orthorhombic ordered Sn0.5Si0.5O2 in Cmmm, No. 65, +1% axial strain in the [001] direction by SCAN => cell volume per atom 9.9 Å^3/atom